Crystal	Symmetry	Case	Theory	Largest host-atom relaxation distance [Å]
Ba1 O12 Sb4 Sr1	No. 10	point defect V_O[0] (site 3 of 4), supercell of 36 atoms	PBE	0.219
Ba1 Pt2 S3	No. 92	point defect Liᵢ[0], supercell of 24 atoms	PBE	0.845
anatase-type SnO₂	-	point defect Liᵢ[0], supercell of 30 atoms	PBE	0.145
PbSe	I4/mmm	neutral Li interstitial, under +1% of biaxial strain in the (001) plane, 32-atom cell	PBEsol	0.330